Computed values

Task: estimate the phonons alone in r2SCAN, at 300 K result for AlSc3B4 in #187 (spin-orbit: if heavy).
Answer: intrinsic (phonon-limited) resistivity ρ at 300 K 23.27 μΩ cm and r2SCAN electron mean free path at 300 K, including any spin-orbit correction 5.5 nm

Task: estimate the phonons alone in r2SCAN, at 300 K result for AgPd5P in #123 (spin-orbit: if heavy).
Answer: intrinsic (phonon-limited) resistivity ρ at 300 K 9.63 μΩ cm and r2SCAN electron mean free path at 300 K, including any spin-orbit correction 14.5 nm

Q: What does the Boltzmann equation for a metal (on r2SCAN's electron-phonon coupling, with PBEsol's spin-orbit correction) give for Hf2W3Re2 in I4/mmm (spin-orbit: if heavy)?
A: The intrinsic (phonon-limited) resistivity ρ at 300 K is 11.93 μΩ cm, the lowest principal value of ρe-ph at 300 K from r2SCAN with any correction for spin-orbit interaction is 9.26 μΩ cm, the ρ_max/ρ_min over directions (r2SCAN, SOC-corrected where applicable) is 3.05, the r2SCAN electron mean free path at 300 K, including any spin-orbit correction is 15.0 nm, the electron Drude lifetime τD at T = 300 K from r2SCAN, with spin–orbit correction if any is 23.5 fs and the r2SCAN square-wire resistivity ρ (w = 8 nm, T = 300 K, any SOC correction included) is 22.4 μΩ cm.

Q: What does the Boltzmann equation for a metal (on r2SCAN's electron-phonon coupling, with PBEsol's spin-orbit correction) give for HfTiN2 in P63/mmc (spin-orbit: if heavy)?
A: The intrinsic (phonon-limited) resistivity ρ at 300 K is 46.16 μΩ cm, the lowest principal value of ρe-ph at 300 K from r2SCAN with any correction for spin-orbit interaction is 26.57 μΩ cm, the ρ_max/ρ_min over directions (r2SCAN, SOC-corrected where applicable) is 2.75, the r2SCAN electron mean free path at 300 K, including any spin-orbit correction is 4.6 nm, the electron Drude lifetime τD at T = 300 K from r2SCAN, with spin–orbit correction if any is 9.5 fs and the r2SCAN square-wire resistivity ρ (w = 8 nm, T = 300 K, any SOC correction included) is 34.4 μΩ cm.

Q: What does phonons alone in PBEsol, with the spins held in order, at 300 K give for GaCo4Mn3 in #123?
A: The intrinsic (phonon-limited) resistivity ρ at 300 K is 33.72 μΩ cm.

Q: What does phonons alone in r2SCAN, at 300 K give for Heusler Zn2MgY (spin-orbit: if heavy)?
A: The intrinsic (phonon-limited) resistivity ρ at 300 K is 11.40 μΩ cm and the r2SCAN electron mean free path at 300 K, including any spin-orbit correction is 12.2 nm.

Q: What does phonons alone in r2SCAN, at 300 K give for Y2AsBr2 in #166 (spin-orbit: if heavy)?
A: The intrinsic (phonon-limited) resistivity ρ at 300 K is 34.98 μΩ cm and the r2SCAN electron mean free path at 300 K, including any spin-orbit correction is 9.0 nm.

Q: What does phonons alone in r2SCAN, at 300 K give for Sr4Zn3Si5 in P63/mmc (spin-orbit: if heavy)?
A: The intrinsic (phonon-limited) resistivity ρ at 300 K is 89.99 μΩ cm and the r2SCAN electron mean free path at 300 K, including any spin-orbit correction is 5.8 nm.

Experiment gives Mo (Im-3m) a resistivity of 5.3 μΩ cm (bcc, bulk).
Task: estimate the phonons alone in r2SCAN, at 300 K result for molybdenum (spin-orbit: if heavy).
Answer: intrinsic (phonon-limited) resistivity ρ at 300 K 5.47 μΩ cm and electronic mean free path ℓ at T = 300 K 13.1 nm

Q: What does phonons alone in r2SCAN, at 300 K give for TiNbC2 in R-3m (spin-orbit: if heavy)?
A: The intrinsic (phonon-limited) resistivity ρ at 300 K is 18.84 μΩ cm and the electronic mean free path ℓ at T = 300 K is 5.6 nm.

Task: estimate the the Boltzmann equation for a metal (on r2SCAN's electron-phonon coupling, with PBEsol's spin-orbit correction) result for Sc4SbS2 in #12 (spin-orbit: if heavy).
Answer: intrinsic (phonon-limited) resistivity ρ at 300 K 62.59 μΩ cm, lowest principal value of ρe-ph at 300 K from r2SCAN with any correction for spin-orbit interaction 52.07 μΩ cm, ρ_max/ρ_min over directions (r2SCAN, SOC-corrected where applicable) 1.58, r2SCAN electron mean free path at 300 K, including any spin-orbit correction 4.6 nm, electron Drude lifetime τD at T = 300 K from r2SCAN, with spin–orbit correction if any 13.3 fs and r2SCAN square-wire resistivity ρ (w = 8 nm, T = 300 K, any SOC correction included) 81.2 μΩ cm

Q: What does phonons alone in r2SCAN, at 300 K give for Zr8C3O2 in #166 (spin-orbit: if heavy)?
A: The intrinsic (phonon-limited) resistivity ρ at 300 K is 28.53 μΩ cm and the r2SCAN electron mean free path at 300 K, including any spin-orbit correction is 6.4 nm.

Q: What does phonons alone in r2SCAN, at 300 K give for Zn2Pd2Ba in #139 (spin-orbit: if heavy)?
A: The intrinsic (phonon-limited) resistivity ρ at 300 K is 13.44 μΩ cm and the r2SCAN electron mean free path at 300 K, including any spin-orbit correction is 13.8 nm.

Task: estimate the phonons alone in r2SCAN, at 300 K result for GaPd4La2Ge3 in #99 (spin-orbit: if heavy).
Answer: intrinsic (phonon-limited) resistivity ρ at 300 K 66.11 μΩ cm and r2SCAN electron mean free path at 300 K, including any spin-orbit correction 2.5 nm

Task: estimate the phonons alone in PBEsol, with the spins held in order, at 300 K result for Cr3K2Te6 in #12.
Answer: intrinsic (phonon-limited) resistivity ρ at 300 K 72.72 μΩ cm

Q: What does the Boltzmann equation for a metal (on r2SCAN's electron-phonon coupling, with PBEsol's spin-orbit correction) give for ordered Hf0.75Zr0.25N in #221 (spin-orbit: if heavy)?
A: The intrinsic (phonon-limited) resistivity ρ at 300 K is 15.78 μΩ cm, the lowest principal value of ρe-ph at 300 K from r2SCAN with any correction for spin-orbit interaction is 15.78 μΩ cm, the ρ_max/ρ_min over directions (r2SCAN, SOC-corrected where applicable) is 1.00, the r2SCAN electron mean free path at 300 K, including any spin-orbit correction is 4.5 nm, the electron Drude lifetime τD at T = 300 K from r2SCAN, with spin–orbit correction if any is 3.8 fs and the r2SCAN square-wire resistivity ρ (w = 8 nm, T = 300 K, any SOC correction included) is 22.0 μΩ cm.

Q: What does the Boltzmann equation for a metal (on r2SCAN's electron-phonon coupling, with PBEsol's spin-orbit correction) give for HfY3N4 in #12 (spin-orbit: if heavy)?
A: The intrinsic (phonon-limited) resistivity ρ at 300 K is 15.90 μΩ cm, the lowest principal value of ρe-ph at 300 K from r2SCAN with any correction for spin-orbit interaction is 15.59 μΩ cm, the ρ_max/ρ_min over directions (r2SCAN, SOC-corrected where applicable) is 1.04, the r2SCAN electron mean free path at 300 K, including any spin-orbit correction is 13.0 nm, the electron Drude lifetime τD at T = 300 K from r2SCAN, with spin–orbit correction if any is 14.3 fs and the r2SCAN square-wire resistivity ρ (w = 8 nm, T = 300 K, any SOC correction included) is 37.3 μΩ cm.

Task: estimate the the Boltzmann equation for a metal (on r2SCAN's electron-phonon coupling, with PBEsol's spin-orbit correction) result for ordered Hf0.25Zr0.75N in #187 (spin-orbit: if heavy).
Answer: intrinsic (phonon-limited) resistivity ρ at 300 K 31.02 μΩ cm, lowest principal value of ρe-ph at 300 K from r2SCAN with any correction for spin-orbit interaction 18.71 μΩ cm, ρ_max/ρ_min over directions (r2SCAN, SOC-corrected where applicable) 2.47, r2SCAN electron mean free path at 300 K, including any spin-orbit correction 12.1 nm, electron Drude lifetime τD at T = 300 K from r2SCAN, with spin–orbit correction if any 20.1 fs and r2SCAN square-wire resistivity ρ (w = 8 nm, T = 300 K, any SOC correction included) 32.3 μΩ cm

Task: estimate the phonons alone in r2SCAN, at 300 K result for CuBa2GeSi2 in #44 (spin-orbit: if heavy).
Answer: intrinsic (phonon-limited) resistivity ρ at 300 K 90.51 μΩ cm and electronic mean free path ℓ at T = 300 K 3.1 nm

Q: What does phonons alone in PBEsol, with the spins held in order, at 300 K give for AlCo3Mn2 in #65?
A: The intrinsic (phonon-limited) resistivity ρ at 300 K is 12.64 μΩ cm.

Q: What does phonons alone in PBEsol, with the spins held in order, at 300 K give for Al3Fe3Tc2 in #71?
A: The intrinsic (phonon-limited) resistivity ρ at 300 K is 82.16 μΩ cm.

Q: What does phonons alone in PBEsol, with the spins held in order, at 300 K give for GaIrFe2 in #216?
A: The intrinsic (phonon-limited) resistivity ρ at 300 K is 9.16 μΩ cm and the electron MFP for e-ph scattering ℓe-ph(300 K) is 22.1 nm.

Q: What does the Boltzmann equation for a metal (on r2SCAN's electron-phonon coupling, with PBEsol's spin-orbit correction) give for indium monotelluride in #225 (spin-orbit: if heavy)?
A: The intrinsic (phonon-limited) resistivity ρ at 300 K is 24.54 μΩ cm, the lowest principal value of ρe-ph at 300 K from r2SCAN with any correction for spin-orbit interaction is 24.54 μΩ cm, the ρ_max/ρ_min over directions (r2SCAN, SOC-corrected where applicable) is 1.00, the r2SCAN electron mean free path at 300 K, including any spin-orbit correction is 5.2 nm, the electron Drude lifetime τD at T = 300 K from r2SCAN, with spin–orbit correction if any is 4.6 fs and the r2SCAN square-wire resistivity ρ (w = 8 nm, T = 300 K, any SOC correction included) is 34.8 μΩ cm.

Task: estimate the phonons alone in r2SCAN, at 300 K result for Nb4TiC4 in #12 (spin-orbit: if heavy).
Answer: intrinsic (phonon-limited) resistivity ρ at 300 K 21.77 μΩ cm and r2SCAN electron mean free path at 300 K, including any spin-orbit correction 8.8 nm

Q: What does phonons alone in r2SCAN, at 300 K give for Ti2MgN3 in #71 (spin-orbit: if heavy)?
A: The intrinsic (phonon-limited) resistivity ρ at 300 K is 26.29 μΩ cm and the r2SCAN electron mean free path at 300 K, including any spin-orbit correction is 5.5 nm.

Task: estimate the the Boltzmann equation for a metal (on r2SCAN's electron-phonon coupling, with PBEsol's spin-orbit correction) result for SrLa2Te3 in C2/m (spin-orbit: if heavy).
Answer: intrinsic (phonon-limited) resistivity ρ at 300 K 44.99 μΩ cm, lowest principal value of ρe-ph at 300 K from r2SCAN with any correction for spin-orbit interaction 42.07 μΩ cm, ρ_max/ρ_min over directions (r2SCAN, SOC-corrected where applicable) 1.23, r2SCAN electron mean free path at 300 K, including any spin-orbit correction 5.5 nm, electron Drude lifetime τD at T = 300 K from r2SCAN, with spin–orbit correction if any 9.6 fs and r2SCAN square-wire resistivity ρ (w = 8 nm, T = 300 K, any SOC correction included) 71.5 μΩ cm

Q: What does the Boltzmann equation for a metal (on r2SCAN's electron-phonon coupling, with PBEsol's spin-orbit correction) give for Ba2Au3Zn in Imm2 (spin-orbit: if heavy)?
A: The intrinsic (phonon-limited) resistivity ρ at 300 K is 36.46 μΩ cm, the lowest principal value of ρe-ph at 300 K from r2SCAN with any correction for spin-orbit interaction is 30.86 μΩ cm, the ρ_max/ρ_min over directions (r2SCAN, SOC-corrected where applicable) is 1.76, the r2SCAN electron mean free path at 300 K, including any spin-orbit correction is 5.8 nm, the electron Drude lifetime τD at T = 300 K from r2SCAN, with spin–orbit correction if any is 8.6 fs and the r2SCAN square-wire resistivity ρ (w = 8 nm, T = 300 K, any SOC correction included) is 41.8 μΩ cm.

Task: estimate the phonons alone in r2SCAN, at 300 K result for Sc2PS in #166 (spin-orbit: if heavy).
Answer: intrinsic (phonon-limited) resistivity ρ at 300 K 14.86 μΩ cm and r2SCAN electron mean free path at 300 K, including any spin-orbit correction 9.5 nm

Task: estimate the phonons alone in r2SCAN, at 300 K result for Pd3LaS4 in #223 (spin-orbit: if heavy).
Answer: intrinsic (phonon-limited) resistivity ρ at 300 K 79.04 μΩ cm and r2SCAN electron mean free path at 300 K, including any spin-orbit correction 4.9 nm

As measured, Fe3Si (Fm-3m) has a resistivity of 130 μΩ cm (BiF3 type (D03)).
Q: What does phonons alone in PBEsol, with the spins held in order, at 300 K give for D03 triiron silicide?
A: The intrinsic (phonon-limited) resistivity ρ at 300 K is 25.52 μΩ cm and the electron MFP for e-ph scattering ℓe-ph(300 K) is 4.9 nm.

Task: estimate the phonons alone in r2SCAN, at 300 K result for Nb2TiC3 in #164 (spin-orbit: if heavy).
Answer: intrinsic (phonon-limited) resistivity ρ at 300 K 22.07 μΩ cm and r2SCAN electron mean free path at 300 K, including any spin-orbit correction 4.4 nm

Task: estimate the phonons alone in r2SCAN, at 300 K result for MgSc2S3 in C2/m (spin-orbit: if heavy).
Answer: intrinsic (phonon-limited) resistivity ρ at 300 K 49.77 μΩ cm and r2SCAN electron mean free path at 300 K, including any spin-orbit correction 3.4 nm